First-principles data

Formula; Case; Functional; Remark; Result
the gas-phase dissociation As(vinyl)2 → As(vinyl) + C2H3; -; ωB97M-V//ωB97X-D3(BJ); not checked against measurements; bond dissociation energy (BDE) at 0 K 3.08 eV
rutile phase of TiO₂; (110) film strained 25% of the way to the lattice of RuO2, space group Cmmm; r²SCAN+rVV10; "not checked against measurements; its symmetry isn't settled"; "normalised weight w_O at the valence band edge 0.98; Ti contribution to the conduction band minimum 0.97"
electron-induced dipolar dissociation (DD) of an isolated PtH molecule into Pt⁺ and H⁻; -; PBE0-D3(BJ)//ωB97X-D3(BJ); not checked against measurements; reaction threshold energy from thermochemistry at 0 K 11.79 eV
Si; Sb_Si-Au_Si complex, net spin 2 μB at charge 0 and 1 μB at charge -1; HSE; the spin is unsure; "acceptor ionization energy (−/0) 0.76 eV; (−/0) defect level below the bottom of the conduction band 0.38 eV"